DFT results

Ba$_2$GeO$_4$ [I4/mmm, tetragonal], +2% [001] uniaxial strain / r2SCAN meta-GGA / lowest optical-branch frequency at the BZ center (negative for an imaginary mode) 102.1 cm^-1
Mg$_2$SiTeSe$_3$ [Cm, monoclinic] / SevenNet-0 (machine-learned potential) / bulk modulus K 26 GPa
Ag, +2% [110] uniaxial strain, lateral dimensions fixed / DFT (PBEsol) / electron-phonon coupling constant λ 0.133 / electron MFP at 300 K 49.26 nm [observed: unstrained Ag (Fm-3m): electron–phonon coupling constant 0.11 (tunnelling)]
AgV$_2$Ga$_4$ [I4/mmm, tetragonal] / HSE06 hybrid DFT / heat of formation -0.1 eV/atom
MgHfPd2 [Fm-3m] / AM05 / volume per atom 17 Å³/atom
ZrV$_2$C$_2$ [Immm, orthorhombic], keeping the ZrTa$_2$C$_2$ lattice / r2SCAN meta-GGA / electron-phonon coupling constant λ 0.273 / electron MFP at 300 K 6.760 nm
BaPbCdO$_2$Br$_2$ [Cm, monoclinic] / DFT (PBEsol) / electron effective mass 0.87 m_e
SrMgAuSi$_2$ [I-4m2, tetragonal] / PET-OMat-S (machine-learned potential) (remark: without LO-TO splitting) / highest-frequency Γ mode without LO–TO splitting 402 cm^-1
InGa$_4$P$_3$Sb$_2$ [R3m, rhombohedral] / LAK (remark: doubtful: it includes the strain energy of another functional's geometry) / heat of formation -0.4 eV/atom
Sc$_2$SiGeSe$_6$ [R3, rhombohedral], (0001) plane strained biaxially by -4.5% / DFT-LDA / calculated band-gap energy 0.3 eV
SrTiF5 [C2/c] / HSE06 hybrid DFT / volume per atom 17 Å³/atom
HgInPS [R3m, rhombohedral] / DFT (PBEsol) / lowest optical-branch frequency at the BZ center (negative for an imaginary mode) 32.01 cm^-1